Calculated properties

[HSE06 ΔSCF on r2SCAN+rVV10 geometries] bare amorphous InGaZnO4 substrate, N atom (bonded to 2 C and Hf, and to Zn of the surface) of intact adsorbed Hf(NMe2)4, coverage = 0.86/nm2 (remark: its lab check passed, but had no case like this; one small patch, and a learned potential made the glass; partly dissociated, with a bond stretched by over 18%): N 1s BE (vs. E_vac of the adsorbate-free surface, one-point calibration to experiment) = 404.49 eV
[RPBE//r2SCAN+rVV10] fluorinated monoclinic HfO2(-111) surface at a F coverage of 18.3 nm⁻², ligand transfer F* + AlCl(CH3)2 → Cl* + AlF(CH3)2, which hands Cl to a top Hf atom (originally bonded to 5 F and 3 O; already with 1 Cl in place of as many F), in-plane supercell area: 1.31 nm2 (remark: r2SCAN+rVV10 missed its lab check on barriers; a lower path may exist; the starting surface has a lower form; the surface is metastable, as it has a lower form): reaction barrier with respect to the adsorbed reactant = 1.05 eV, ETS − E_separated reactants = 1.02 eV, reverse activation energy from the adsorbed products = 0.25 eV
[DFT-PBEsol] amorphous SiO2 with a surface OH density of 4.1 nm⁻², band of the bend of OH bonded to Si (mixed with the motion of the slab's own bonds; Si-O stretch of OH bonded to Si; the 3rd highest in wavenumber of 4 such; one mode per cell) at the reacting site before the step O-H* + SiMe3(NMe2) → O-SiMe2(NMe2)* + CH4, slab model with a cell area of 1.5 nm² (remark: not checked against measurements; one small patch, and a learned potential made the glass; less sure, as it couples to atoms that were held; rough, from few k-points): sum of the two in-plane components of the infrared intensity per cell = 190 km/mol
[r2SCAN+rVV10] trifluoroacetylacetone (enol) adsorbed on Ru(0001), with a full layer of H in fcc hollows, molecularly adsorbed at 0.99 per nm²: minimum non-bonding separation of adsorbate H from surface Ru = 3.21 angstrom